Computed values

When the LaSi/Si(100) interface, with Ti segregated at the interface is calculated with DFT-r2SCAN, the specific interface energy γi is 0.41 J/m². We ran DFT-r2SCAN on ScCo on AlN(0001) and found that its specific interface energy γi is 1.66 J/m². We ran r2SCAN+rVV10 on polar orthorhombic hafnia-structured ZrO2(100) covered by Pd(111) and found that its metal–substrate distance is 1.73 Å. We ran r2SCAN+rVV10 with HSE06 band edges on monolayer WSSe stacked on monolayer MoSe2 and found that its conduction band discontinuity ΔEc (positive if higher in WSSe) is 0.492 eV. We ran r2SCAN+rVV10 on cubic TiC(100) deposited on orthorhombic LaRh(010) and found that its interface separation energy is 1.99 J/m², its shortest interatomic distance across the interface is 2.06 Å and its contact potential difference V_CPD is 1.67 eV. When 4H-SiC covered by a-Ti0.6Be0.4O1.16N0.29 is calculated with dielectric-dependent PBE0 (remark: a learned potential made the glass), the calculated electronic band gap of the insulating layer is 3.704 eV. When the Er3Si5/N-terminated diamond(111) interface is calculated with r2SCAN with HSE06 band edges (remark: this method failed its lab check; 4f levels left out), the n-type Schottky barrier is 2.36 eV and the p-type Schottky barrier is 2.93 eV. When the TiSb2/AlN(000-1) interface is calculated with DFT-r2SCAN, the specific interface energy γi is 2.10 J/m². When Ti(0001) on Bi2O3(−101) (bismite structure) is calculated with r2SCAN+rVV10 (remark: the interface didn't stay intact), the metal–substrate distance is -0.28 Å. When the HfGe2/c-BN(110) interface is calculated with DFT-r2SCAN, the specific interface energy γi is 2.63 J/m². When β-Al1.5In0.5O3/β-Al0.75Ga1.25O3 on β-Ga2O3(−201) is calculated with a dielectric-dependent hybrid + SOC, the conduction band discontinuity ΔEc (positive if higher in β-Al0.75Ga1.25O3) is -0.417 eV, the calculated Eg(β-Al1.5In0.5O3) is 6.107 eV and the calculated Eg(β-Al0.75Ga1.25O3) is 5.731 eV. We ran DFT-r2SCAN on the NiSi2/BP(001) interface and found that its specific interface energy γi is 1.20 J/m². We ran r2SCAN+rVV10 on tetragonal CuMnAs(110) deposited on orthorhombic Ni3B(001) and found that its interface separation energy is 2.88 J/m², its shortest interatomic distance across the interface is 2.22 Å and its contact potential difference V_CPD is -0.99 eV. We ran r2SCAN+rVV10 on orthorhombic ZrSi(010) deposited on rock-salt NiO(100) (remark: this method failed a lab check: work of separation) and found that its interface separation energy is 1.48 J/m². When In_Ga substitutional defect at the interface between Pd(001) and GaAs(001) (impurity sheet density 1.56×10¹⁴ cm⁻²) is calculated with DFT-r2SCAN (remark: an idealized interface; this method failed its lab check on Si and Ge), the segregation energy from bulk GaAs is -0.09 eV and the change in n-type Schottky barrier height (doped − undoped) is 0.04 eV. We ran r2SCAN+rVV10 on trigonal Si3N4(10-10) deposited on α-Ta(110) (remark: this method missed its lab check) and found that its bulk static dielectric constant of the film material along the film normal is 7.84 and its ion-clamped dielectric constant of the film's bulk crystal perpendicular to the film plane is 4.07. We ran HSE06 + SOC on the Cd0.625Zn0.375Se/Cd0.5Zn0.5Se heterojunction, strained to InP (110) and found that its conduction band discontinuity ΔEc (positive if higher in Cd0.5Zn0.5Se) is 0.050 eV, its valence band discontinuity ΔEv (positive if higher in Cd0.625Zn0.375Se) is 0.066 eV, its calculated Eg(Zn0.375Cd0.625Se) is 1.631 eV and its calculated Eg(Zn0.5Cd0.5Se) is 1.748 eV. When crystalline OsRu/a-HfO2, interfacial oxygen 4.5 nm⁻² is calculated with DFT-r2SCAN (remark: a learned potential made the glass), the work function of the separated electrode is 5.872 eV and the unrelaxed work of separation is 1.814 J/m². When a cubic Y2O3(110)/SiC(110) (F-43m) stack is calculated with r2SCAN+rVV10 with HSE06 band edges, the valence band discontinuity ΔEv (positive if higher in Y2O3) is -2.16 eV and the conduction band discontinuity ΔEc (positive if higher in Y2O3) is 1.30 eV. When Ta(110) on SiO2(0001) (quartz structure) is calculated with r2SCAN+rVV10 (remark: this method failed its lab check), the work of interfacial separation per unit area is 0.28 J/m², the work of adhesion (capped at twice the metal surface energy) is 0.28 J/m² and the contact angle (CA) is 154 °. We ran r2SCAN+rVV10 on cubic Cs2TeBr6(100) deposited on tetragonal AlGaAs2(001) [zincblende (100)] and found that its interface separation energy is 0.25 J/m², its shortest interatomic distance across the interface is 2.63 Å and its interfacial dipole is -1.46 eV. When Ni2Si on Si(111), with segregated Ga is calculated with DFT-r2SCAN, the specific interface energy γi is 0.45 J/m². We ran r2SCAN with HSE06 band edges on the Pd2B/CdTe(110) interface (remark: this method failed its lab check) and found that its n-type Schottky barrier is 0.26 eV and its p-type Schottky barrier is 0.98 eV. We ran r2SCAN+rVV10 on Pt(111) on TiO2(001) (anatase structure) and found that its metal–substrate distance is 2.08 Å.